Relaxed structures from a DFT study of N on B's site next to O on N's site in BN (P63/mmc); at the measured lattice

They can include metastable forms, forms that only their symmetry keeps from distorting, and reference structures, such as a clean host or a free molecule. Many lattices were held, and may come from another functional. Learned potentials proposed many of the starting structures, and made any amorphous part.

A supercell with the defect (83 B, 84 N and 1 O atoms, net moment 1 μB), relaxed in HSE06:
168
Lattice="-8.764 6.5056 -6.661 -8.764 6.5056 6.661 8.764 6.5056 -6.661" pbc="T T T"
B -1.302 12.221 -11.901
N -1.209 13.667 -11.731
B -6.261 9.394 -8.328
B -3.756 9.395 -8.329
B -1.251 9.397 -8.321
B 1.25 9.397 -8.298
B 3.753 9.396 -8.31
N -5.009 10.117 -8.329
N -2.504 10.118 -8.327
N 0 10.119 -8.294
N 2.502 10.119 -8.279
B -5.008 11.563 -8.333
B -2.503 11.564 -8.321
B 0.003 11.566 -8.251
N -6.261 12.286 -8.336
N -3.756 12.286 -8.333
N -1.251 12.286 -8.294
B -6.261 13.732 -8.343
B -3.756 13.732 -8.332
B -1.252 13.73 -8.297
N -5.009 14.455 -8.338
N -2.504 14.454 -8.323
B -5.009 15.901 -8.339
N -6.261 16.623 -8.35
O -9.001 17.941 -5.609
B -8.86 16.624 -5.243
N 6.212 5.035 -5.056
N -10.07 15.875 -5.063
N -7.564 15.986 -5.069
N -3.747 5.107 -5.025
N -1.252 5.09 -5.011
N 1.244 5.074 -4.991
N 3.735 5.057 -4.979
B -2.492 5.824 -5.018
B 0.001 5.807 -5.002
B 2.495 5.791 -4.987
B 4.983 5.774 -5.002
B -4.967 5.858 -4.954
N 2.511 7.236 -4.994
N 5.021 7.218 -5.01
N -2.481 7.27 -5.009
N 0.01 7.253 -5.005
B -8.715 7.889 -4.968
B 3.769 7.949 -4.997
B 6.295 7.914 -5.019
B -6.197 7.999 -4.952
B -3.716 8.009 -4.988
B -1.233 7.988 -5.007
B 1.263 7.968 -4.998
N -8.731 9.357 -5
N -6.237 9.434 -5.023
N -1.243 9.434 -5.004
N 1.259 9.413 -4.994
N 3.768 9.393 -4.99
N -3.738 9.451 -5.009
B -9.989 10.091 -5.002
B -7.5 10.128 -5.006
B 0.009 10.147 -4.996
B 2.514 10.124 -4.986
B -4.994 10.17 -5.019
B -2.491 10.169 -5.008
N -10.004 11.547 -4.999
N -7.511 11.581 -5.007
N -5.012 11.617 -5.015
N -2.509 11.615 -5.008
N -0.003 11.591 -4.99
B -8.764 12.297 -5.006
B -6.271 12.333 -5.009
B -3.764 12.343 -5.012
B -1.254 12.324 -4.998
N -8.775 13.75 -5.016
N -6.285 13.791 -5.007
N -3.78 13.793 -5.011
N -1.266 13.769 -4.996
B -10.043 14.439 -5.006
B -7.54 14.516 -5.025
B -5.038 14.526 -5.011
B -2.52 14.499 -5.004
N -5.053 15.985 -5.001
B -6.315 16.729 -4.966
N -4.953 7.291 -4.937
N -6.237 5.186 -4.839
N -7.408 7.229 -4.839
N -7.326 5.919 -4.377
B -2.506 2.889 -1.672
B -0.001 2.888 -1.676
N -3.758 3.612 -1.652
N -1.254 3.612 -1.672
N 1.251 3.612 -1.67
B -1.254 5.057 -1.669
B 1.251 5.057 -1.674
N -2.506 5.78 -1.659
N -0.001 5.78 -1.677
B -2.505 7.226 -1.667
B -0.001 7.226 -1.688
N -3.757 7.949 -1.651
N -1.253 7.949 -1.691
N 1.251 7.948 -1.692
B -11.269 9.394 -1.665
B -3.757 9.395 -1.673
B -1.253 9.395 -1.71
B 1.251 9.395 -1.704
N -12.521 10.117 -1.67
N -10.017 10.117 -1.662
N -7.513 10.117 -1.651
N -5.009 10.117 -1.667
N -2.505 10.118 -1.702
N -0.001 10.116 -1.724
B -15.027 11.564 -1.686
B -12.521 11.563 -1.668
B -10.017 11.563 -1.668
B -7.513 11.563 -1.667
B -5.01 11.563 -1.681
B -2.505 11.564 -1.713
B -0.001 11.564 -1.711
N -13.773 12.286 -1.668
N -11.269 12.286 -1.669
N -8.765 12.286 -1.671
N -6.262 12.286 -1.675
N -3.758 12.287 -1.698
N -1.255 12.287 -1.726
B -13.773 13.732 -1.667
B -11.268 13.732 -1.67
B -8.765 13.732 -1.67
B -6.262 13.733 -1.672
B -3.758 13.733 -1.689
B -1.254 13.732 -1.704
N -15.025 14.454 -1.666
N -12.521 14.455 -1.666
N -10.017 14.455 -1.671
N -7.513 14.456 -1.665
N -5.01 14.456 -1.673
N -2.506 14.455 -1.69
B -6.265 5.06 -1.569
B -3.759 5.058 -1.637
N -5.01 5.781 -1.602
B -7.513 7.222 -1.57
B -5.009 7.226 -1.615
N -8.764 7.948 -1.617
N -6.261 7.949 -1.604
B -8.765 9.393 -1.645
B -6.261 9.393 -1.641
N -7.513 5.781 -1.498
B -2.552 10.096 1.615
N -2.478 2.86 1.667
B -3.737 3.593 1.675
N -3.751 5.04 1.682
N -6.26 5.062 1.684
B -7.513 5.796 1.678
B -5.007 5.772 1.687
B -2.501 5.759 1.678
N -7.524 7.241 1.684
N -5.021 7.217 1.69
N -2.52 7.205 1.683
B -3.773 7.932 1.683
B -8.774 7.974 1.674
B -6.271 7.952 1.686
N -11.288 9.438 1.656
N -8.779 9.419 1.67
N -6.28 9.399 1.685
N -3.79 9.378 1.671
B -10.029 10.15 1.658
B -7.526 10.133 1.676
B -5.032 10.115 1.681
B -12.539 10.169 1.654
N -7.513 5.781 4.954
B -7.514 7.224 4.976
N -8.765 7.949 4.974
